Calculated properties

At the RPBE//r2SCAN+rVV10 level, the reaction PH3(g) → PH2* + H* (dissociative adsorption) at two neighbouring rebonded atoms at a step's foot (bare Si and bare Si) on 2×1-reconstructed Si(001) with rebonded SB steps, otherwise H-terminated (4.73 nm² surface cell) (remark: not checked against measurements) shows an E_ads before reaction (negative = bound) of -0.63 eV and an energy of the product relative to the separated reactants of -2.18 eV.
According to HSE06-D3(BJ)//r2SCAN+rVV10 with a ωB97M-V cluster correction, the reaction SiCl4(g) → SiCl3* + Cl* (dissociative adsorption) at the two atoms of one dimer (bare Ge and bare Ge) on otherwise H-covered Ge(001)-2×1 (2.56 nm² cell) (remark: not checked against measurements) has an E_ads before reaction (negative = bound) of -0.59 eV and an energy of the product relative to the separated reactants of -1.94 eV.
According to RPBE//r2SCAN+rVV10, the etch step (*O)3SiH + HCl(g) → (*O)3SiCl + H2(g) (HCl replacing H) on α-cristobalite SiO2(101) with 4.9 Si-H per nm² (1.63 nm² surface cell) (remark: not checked against measurements) has an adsorption energy E_ads before reaction (negative = exothermic) of 0.07 eV, an energy of the separated products relative to the separated reactants of -0.70 eV, an energy of the adsorbed products relative to the separated reactants of -0.65 eV and a desorption energy E_des of the volatile product of -0.05 eV.
According to r2SCAN+rVV10, the reaction SiH4(g) + H* → SiH3* + H2(g) (exchange with a surface group; the molecule's Si atom gives one of its own H atoms to the leaving group, and takes the surface's) at a surface In atom on InN(0001) surface with hydrogen adatoms (θ_H = 0.75 ML, cell area 1.30 nm²) (remark: not checked against measurements) has an E_ads before reaction (negative = bound) of -0.50 eV, an overall reaction energy, from separated reactants to separated products of -0.36 eV, a reaction energy ΔE, separated reactants → adsorbed products (before desorption) of -0.54 eV and a desorption energy of the gas-phase product of 0.18 eV.
According to rev-vdW-DF2//r2SCAN+rVV10, the reaction Si-H* + SiH3(NiPr2) → Si-SiH3* + HNiPr2 (ligand exchange on a hydrogen-ended surface) on Si0.5Ge0.5(100)-(2×1):H surface (one H per dimer atom) (1.22 nm² surface cell) (remark: not checked against measurements; one random arrangement of the alloy) has an E_ads before reaction (negative = bound) of -0.45 eV and an overall reaction energy, from separated reactants to separated products of -0.06 eV.
At the HSE06-D3(BJ)//r2SCAN+rVV10 level, the reaction Zn(C2H5)2(g) + NH2* → NH(ZnC2H5)* + C2H6(g) (exchange with a surface group; the two bonds swap partners) at a surface Ga atom on otherwise unpassivated GaN(10-10) surface (neighbouring N capped by H, 1.32 nm² simulation cell) (remark: not checked against measurements) shows an E_ads before reaction (negative = bound) of -1.47 eV, an overall reaction energy, from separated reactants to separated products of -1.74 eV, a reaction energy ΔE, separated reactants → adsorbed products (before desorption) of -2.17 eV and a desorption energy of the gas-phase product of 0.43 eV.
According to rev-vdW-DF2//r2SCAN+rVV10, the etch step (*N)2(*NH)SiF + HF(g) → (*N)(*NH)SiF2 + *NH (HF breaking the Si-N back bond (to *N)) on β-Si3N4(0001) surface with 6.0 OH groups and 6.0 NH groups per nm² (1.50 nm² surface cell) (remark: not checked against measurements; the surface is metastable, as it has a lower form) has an adsorption energy E_ads before reaction (negative = exothermic) of -0.49 eV, an E(product) − E(separated reactants) of 0.32 eV and a reaction energy E_rxn of product formation at the best site located, referenced to infinitely separated reactants of -0.14 eV.
At the HSE06-D3(BJ)//r2SCAN+rVV10 with a CCSD(T) cluster correction level, the reaction H(g) + NH2* → NH* + H2(g) (abstraction by a radical) at a surface C atom on otherwise H-covered 4H-SiC(000-1) (a neighbouring C bears H, 0.98 nm² cell) (remark: not checked against measurements) shows an adsorption energy E_ads of the reactant (negative = exothermic) of 0.09 eV, an energy of the separated products relative to the separated reactants of -0.47 eV, a ΔE (separated reactants → adsorbed products, before desorption) of -0.55 eV and an E_des of the gas-phase product of 0.08 eV.